Calculated properties

At the DFT-PBEsol level, ordered BaTi0.5Zr0.5O3 [P4/mmm, tetragonal] (uniaxial strain ε = -2% along [100]) shows a mean electron effective mass of 0.57 electron masses.

According to DFT-PBE, ordered AlP0.5As0.5 [R3m, rhombohedral] has a mean electron effective mass of 0.32 electron masses.

At the DFT-PBE level, O6Pb2SnTi [P4mm, tetragonal] (+3.6% (110) biaxial strain) shows a mean electron effective mass of 0.47 electron masses.

At the DFT-PBE level, ZnV2O6 (zinc metavanadate) [C2, monoclinic] (+0.8% (001) biaxial strain) (remark: doubtful: this method may have relaxed the cell to another structure than the given one) shows a mean electron effective mass of 4.10 electron masses.

At the DFT-PBEsol level, ordered Ga1.5Al0.5O3 [Cm, monoclinic] (uniaxial strain ε = -1% along [010]) shows a mean electron effective mass of 0.27 electron masses.

According to DFT-PBE, ordered Ba0.5Sr0.5TiO3 [Cm, monoclinic] (+3% (001) biaxial strain) has a mean electron effective mass of 0.90 electron masses.

At the BLYP level, K2Te3 (potassium tritelluride) [Pnma, orthorhombic] (sheared by +3.6% between the [010] and [001] axes) shows a mean electron effective mass of 0.24 electron masses.

According to rVV10, Bi3GeSbTe7 [P3m1, trigonal] has a mean electron effective mass of 0.12 electron masses.

At the optB88-vdW level, Rb2AgSbCl6 [Fm-3m] shows a mean electron effective mass of 0.36 electron masses.

At the DFT (r2SCAN) level, Sr2HfTiO6 [I4/m] (on the lattice of Sr2HfZrO6) shows a mean electron effective mass of 0.89 electron masses.

According to DFT (r2SCAN), a freestanding sheet of ordered Hf0.75Zr0.25Se2 (uniaxial Δa/a0 = +3%, with a the shortest lattice vector) has a mean electron effective mass of 0.37 electron masses.

At the DFT-PBE level, AlBi2FeO6 [R3, rhombohedral] (+1.5% biaxial (0001) strain at constant perpendicular cell length) (remark: doubtful) shows a mean electron effective mass of 7.47 electron masses.

According to DFT (r2SCAN), AlTaO4 (aluminum tantalate) [Cmc21, orthorhombic] (+1.5% (001) biaxial strain) (remark: doubtful) has a mean electron effective mass of 2.21 electron masses.

In experiments on SiC (F-43m), the electron mass is 0.31 m_e (zincblende). At the DFT-PBE level, 3C-silicon carbide shows a mean electron effective mass of 0.29 electron masses.

At the PW91 level, MnS2Zn [Cm, monoclinic] shows a mean electron effective mass of 1.24 electron masses.

At the revTPSS level, ordered Sn0.5Si0.5O2 [I41/a, tetragonal] shows a mean electron effective mass of 0.26 electron masses.